Simulation summary

formula & system & method & result \\
\hline
clean (110) facet of Mo & reaction MoO2Cl2 → MoO2Cl* + Cl* at a full inhibitor layer of acetic acid (bound by AcOH → C2H3O* + O* + ½ H2; 3.9 per nm²), less one molecule per cell,, 1.54 nm² cell & r2SCAN+rVV10 & shorter reacting Mo-Cl distance at the transition state 2.47 Å; reacting Mo-Cl distance at the transition state (longer of two) 3.63 Å \\
CH3/RhAl(110) with mixed Al/Rh termination & - & rev-vdW-DF2 & change in zero-point energy upon adsorption 0.11 eV; net QTAIM charge on the adsorbate -0.50 e; work function shift on adsorption at 1 adsorbate per 1.01 nm² -0.32 eV; highest harmonic vibrational frequency of the adsorbate 2900 cm^-1 \\